Q: What does r2SCAN give for neutral Ga_Cr in GaCrO3 (R3c, No. 161) (40-atom supercell, referenced to the pure elements)?
A: The E_form is 0.79 eV.

Q: What does MACE-MPA-0+D3(BJ) (machine-learned potential) give for neutral In_Ga in GaInO3 (R3c, No. 161) (40-atom supercell, referenced to the pure elements)?
A: The E_form is 0.97 eV.